r2SCAN-L run on LaTa2SiGeC (space group P4mm) (remark: doubtful: it includes the strain energy of another functional's geometry) finished: energy of mixing from LaTa2Si2C and LaTa2Ge2C in the P4/mmm structure = -3.294 meV/atom
mBEEF run on Fr₂RbSb (francium rubidium antimonide) (space group #194), (0001) face, 12.0 Å slab finished: ionization energy = 2.04 eV
HSE06 run on Y₃Au₂Zn₃ intermetallic (space group #63), (110) face, 8.1 Å slab finished: density of states within about 0.2 eV of the Fermi level = 0.609 states/eV per atom
HSE06 run on Ba2 Na2 O2 S4 U1 (space group #2), P_O, 1 out of 6 finished: calculated gap between filled and empty levels = 1.491 eV, net spin moment of the cell = 1 μB, largest spin moment on one atom = 1.187 μB
PBEsol run on CaZnSn intermetallic (space group #186) finished: density of states within about 0.2 eV of the Fermi level = 0.121 states/eV per atom
HISS+SOC run on MgCu₂SnSe₄ (magnesium copper tin selenide) (space group #31), (010) face, 14.0 Å slab (remark: doubtful: the k-points may have missed a band edge, or a crossing of bands) finished: ionization energy = 5.62 eV
r2SCAN+rVV10 run on V₂Cr₂GaSe₈ (vanadium chromium gallium selenide) (space group #44), (110) face, 10.1 Å slab finished: net magnetic moment = 0.69 μB/atom
r2SCAN run on Y₆ZnSe₅ (yttrium zinc selenide) (space group #12), neutral Zn_Se (site 3 of 3), periodic cell with 36 atoms finished: density of states within about 0.4 eV of the Fermi level = 0.369 states/eV per atom
PBEsol run on sphalerite-type cadmium(II) telluride, Sr_Cd, 1 out of 16 finished: substitution energy = -1.67 eV
r2SCAN run on HNiOCl (space group P63mc), (11-20) surface, 5.0 Å film finished: largest spin moment on one atom = 1.664 μB
r2SCAN run on Pt₂Te₃ (platinum telluride) (space group #166), Sn_Pt (next to 6 Te), 1 out of 16 finished: density of states within about 0.4 eV of the Fermi level = 0.313 states/eV per atom
r2SCAN run on indium(III) tungstate (space group #60), (100) face, 13.5 Å slab finished: electron affinity = 3.99 eV
HSE06 run on FePt₂Ga intermetallic (space group #139), (100) face, 7.8 Å slab (remark: doubtful: the cells may be in different spin or electronic states, so their differences needn't come from the stated change) finished: net magnetic moment = 0.99 μB/atom
SevenNet-0+D3(BJ) (machine-learned potential) run on Ga1 In1 S2 Se1 (space group #8), As_S (next to 1 Ga and 2 In), 1 out of 12 finished: substitution energy = 1.23 eV
r2SCAN run on Cu3 Si1 Te4 (space group #121), neutral V_Te, periodic cell with 32 atoms finished: density of states within about 0.4 eV of the Fermi level = 0.400 states/eV per atom
r2SCAN run on ordered Ga₀.₅Al₀.₅Sb (space group #122) finished: volume = 29.2 Å³/atom
HSE06 run on NiAuAgIn₂ intermetallic (space group #156) finished: calculated band gap = 0.00 eV
r2SCAN+SOC run on TaCu₂Al intermetallic (space group #99), (110) face, 8.0 Å slab finished: calculated band gap = 0.00 eV
r2SCAN run on Au2CuAlTe4 (space group I-42m) finished: density of states within about 0.4 eV of the Fermi level = 0.493 states/eV per atom
LDA run on VTaO₄ (vanadium tantalum oxide) (space group #14), (010) face, 7.0 Å slab finished: work function = 5.27 eV
PBEsol run on BaCuZn₂ intermetallic (space group #166), neutral Znᵢ, periodic cell with 32 atoms finished: density of states within about 0.4 eV of the Fermi level = 0.572 states/eV per atom
HSE03 run on NbV2Ru6Zn3 (space group Immm) finished: density of states within about 0.4 eV of the Fermi level = 0.685 states/eV per atom, energy of mixing from NbRu2Zn and VRu2Zn in the Fm-3m structure = 4.744 meV/atom
r2SCAN run on Mg3Ir2Ag (space group P4/mmm), (110) surface, 9.0 Å film finished: work function = 4.28 eV
PET-MAD-S 1.6 (machine-learned potential) run on RhNbO₄ (rhodium niobium oxide) (space group #109) finished: volume = 11.2 Å³/atom
r2SCAN+rVV10 run on PtPd₅ intermetallic (space group #187), Ag_Pd (site 2 of 3), 1 out of 45 finished: density of states within about 0.4 eV of the Fermi level = 1.741 states/eV per atom
HSE06 run on ZrPtGa₂ intermetallic (space group #62), (001) face, 4.9 Å slab (remark: doubtful: it includes the strain energy of another functional's geometry) finished: surface energy = 1.72 J/m2
r2SCAN run on LiCaAs (lithium calcium arsenide) (space group #129), (100) face, 10.5 Å slab finished: electron affinity = 1.80 eV
PBEsol run on ordered In₀.₇₅Al₀.₂₅As (space group #6), neutral V_As (site 2 of 8), 32-atom simulation cell, with respect to the elemental phases (remark: doubtful) finished: formation energy = 1.91 eV
r2SCAN+SOC run on La4 Pt1 S2 Se1 (space group #10), Br_S (site 1 of 2), 1 out of 8 (remark: doubtful: it includes the strain energy of another functional's geometry) finished: substitution energy = 1.53 eV
r2SCAN run on Pd₂AgCu₃ intermetallic (space group #123), (101) face, 8.5 Å slab finished: mean distance to the nearest neighbour = 2.550 Å, distance between the film's outermost nuclei = 7.332 Å, shortest distance between two atoms = 2.487 Å
MACE-MPA-0 (machine-learned potential) run on C1 Hf4 N1 (space group #65), (010) face, 11.3 Å slab finished: surface energy = 1.96 J/m2
HSE06 run on Co₂Al₃ intermetallic (space group #139), (101) face, 8.6 Å slab finished: net magnetic moment = 0.38 μB/atom